Simulation summary

Crystal; Space group; Functional; Electronic density of states at the Fermi level N(E_F) [per eV per atom]
FeCr3Zr2; Amm2; r²SCAN; 0.88